Simulation summary

## NiPtTa4 (space group P4/mcc)
r2SCAN results
Ta 5d orbital occupancy per atom: 4.0
band center ε_5d − EF of occupied Ta states: -2.21 eV
Ni 3d orbital occupancy per atom: 8.7
band center ε_3d − EF of occupied Ni states: -2.98 eV
Pt 5d orbital occupancy per atom: 8.7
band center ε_5d − EF of occupied Pt states: -4.88 eV

## α-AlCaF5
r2SCAN results
band gap Eg neglecting spin-orbit coupling (r2SCAN): 8.21 eV

## Sb4Sn3 (space group R-3m)
r2SCAN+rVV10 results
volume per atom: 29.2 A^3/atom

## Ga2Nb6Ni (space group P-62m)
r2SCAN results
magnitude of CQ(Ga): 23.6 MHz
highest pure quadrupole resonance frequency of gallium: 11.8 MHz